Compound  Space group  Case  Functional  Remark  Result
amorphous phase of In-Ga-Zn-O with 5:1:6 cation stoichiometry  -  In atom (neighbours O at 2.04, 2.08, 2.12, 2.20 and 2.24 Å; nearest metal In at 3.02 Å; 3.03 Å from the defect) at interstitial H (charge 0; as H on metal; nearest metals Zn at 1.7 Å, Zn at 1.7 Å, In at 3.0 Å, Ga at 3.3 Å and Zn at 3.7 Å)  DFT (r2SCAN)  a learned potential made the glass; the structure isn't a minimum in HSE06; this form is never the stable one in HSE06  site-projected s spin magnetisation (PAW sphere) -0.001 electrons; l = 1 projected spin population in the atom's PAW augmentation sphere -0.001 electrons; d-projected spin population within the atomic PAW sphere 0.000 electrons
ferroelectric LiNbO3  R3c  interstitial Zn  r²SCAN with HSE06 band edges  a lower state may be missing; the guest may have taken a host atom's site; a further charge may be stable  highest stable defect charge state 2 e